Lu2YLa3Se3S3 [#8] was studied in DFT (PBEsol), where its longitudinal wave speed cL in a polycrystal equals 4.523 km/s, its aggregate shear-wave velocity VS equals 2.458 km/s and its θD from elastic constants equals 286.8 K.
Within MACE-MPA-0 (machine-learned potential), Li2InAlSe4 [I-4] is found to have a G_VRH of 17.32 GPa, an isotropic Young's modulus in the Voigt–Reuss–Hill (VRH) scheme of 44.12 GPa, a C11 of 44.71 GPa, a C12 of 20.63 GPa, a C13 of 28.39 GPa and a C33 of 52.72 GPa.
Within HSE06 hybrid DFT, Nb2HfN3 [#187] is found to have an atomic volume of 11 Å3/atom.
Within r2SCAN meta-GGA, CdLi2SiSe4 [#82] is found to have an atomic volume of 24 Å3/atom.